crystal, space group, system, functional, remark, result
CuNaS, P6₃/mmc, "neutral O interstitial (Oᵢ), 24-atom cell, from the pure elements", DFT-LDA, doubtful: it includes the strain energy of another functional's geometry, defect formation energy -1.04 eV
CdZn3S2Te2, P3m1, -, DFT (r2SCAN), -, calculated band gap 0.83 eV